Computed values

compound; symmetry; case; theory; remark; energy of formation [eV]
Pd₃Li₃Al₂; Pmm2, orthorhombic; neutral Oᵢ, 32-atom host supercell, chemical potentials taken from the elemental phases; r²SCAN; doubtful: it includes the strain energy of another functional's geometry; -4.95
Sc₂GaAlO₆; Cm, monoclinic; neutral v_Sc (6-fold site), 30-atom host supercell, chemical potentials taken from the elemental phases; PBEsol; -; 11.84
CsCl-type OsZr; -; neutral v_Zr, 32-atom cell, Zr-rich growth conditions; PET-OMAD-S (machine-learned potential); -; 4.45
BaNb₂V₂O₁₁; R3̄m, rhombohedral; neutral Va_V, 32-atom host supercell, chemical potentials taken from the elemental phases; PBE; -; 15.23
Ge₃N₄; I4̄3d, cubic; neutral v_Ge, 28-atom cell, N-rich growth conditions; PBEsol; -; 7.97
Ba₂ZrTiO₆; Fm3̄m, cubic; neutral v_Zr, 40-atom host supercell, chemical potentials taken from the elemental phases; PET-OMat-S (machine-learned potential); -; 14.64
HfSSe; P3m1, trigonal; neutral v_S (site 1 of 4), 36-atom host supercell, chemical potentials taken from the elemental phases; optB88-vdW; doubtful: it includes the strain energy of another functional's geometry; 4.44
Ga₂SeS; P6̄m2, hexagonal; neutral Se_Ga (next to 1 Ga and 3 S), 32-atom host supercell, chemical potentials taken from the elemental phases; PET-OMat-S+D3(BJ) (machine-learned potential); -; 2.48
SnSSe; P3m1; neutral F interstitial, 24-atom cell, from the pure elements; PET-MAD-S 1.6 (machine-learned potential); doubtful: it includes the strain energy of another functional's geometry; -1.40
MoReS₂Se₂; P1, triclinic; neutral Moᵢ, 24-atom host supercell, chemical potentials taken from the elemental phases; PET-MAD-S 1.6 (machine-learned potential); doubtful: it includes the strain energy of another functional's geometry; 2.35
HfTiO₄; P2₁, monoclinic; neutral v_O (site 4 of 4), 24-atom host supercell, chemical potentials taken from the elemental phases; MACE-MPA-0 (machine-learned potential); -; 4.72
LiGaAsI; R3m, rhombohedral; neutral Gaᵢ, 28-atom host supercell, chemical potentials taken from the elemental phases; PBE; -; 1.66
ReO3-type WO₃; -; neutral v_O, 32-atom cell, W-rich growth conditions; PBE; doubtful: it includes the strain energy of another functional's geometry; 0.53
tetragonal perovskite PbTiO₃; -; neutral v_O (next to 1 Ti), 30-atom host supercell, chemical potentials taken from the elemental phases; PBEsol; -; 4.97
CoV₂O₆; C2/m, monoclinic; neutral Va_V, 27-atom host supercell, chemical potentials taken from the elemental phases; PBEsol; doubtful; 8.97
wurtzite CuH; -; neutral Hᵢ, 48-atom cell, Cu-rich growth conditions; MACE-MPA-0 (machine-learned potential); -; 1.13
SnGe₃; R3m, rhombohedral; neutral v_Ge (next to 3 Ge and 1 Sn), 28-atom cell, Ge-rich growth conditions; PBE; doubtful: it includes the strain energy of another functional's geometry; 0.89
ScGe2SbTe5; P3m1; neutral Ge-on-Te antisite (next to 6 Ge), 36-atom cell, from the pure elements; SevenNet-l3i5 (machine-learned potential); doubtful: it includes the strain energy of another functional's geometry; 1.00
Ge3Si3N8; P-6; neutral Si vacancy, 28-atom cell, from the pure elements; PBE; -; 11.12
GeSi9; R3m; neutral Si-on-Ge antisite, 40-atom cell, Si-rich; PBEsol; -; 0.06
ScTaRu₂Si₂; Pmn2₁, orthorhombic; neutral Ta_Ru (site 1 of 2), 24-atom host supercell, chemical potentials taken from the elemental phases; PET-OMat-S (machine-learned potential); -; 1.58
WMoS₄; P6̄m2, hexagonal; neutral W_Mo, 24-atom host supercell, chemical potentials taken from the elemental phases; SCAN; doubtful: it includes the strain energy of another functional's geometry; 0.31
Pt₂Al₃; P3̄m1, trigonal; neutral Oᵢ, 30-atom cell, Pt-rich growth conditions; PBE; doubtful: it includes the strain energy of another functional's geometry; -0.80
Mg₂CdZnO₄; P3m1, trigonal; neutral v_Cd, 32-atom host supercell, chemical potentials taken from the elemental phases; PBEsol; -; 4.80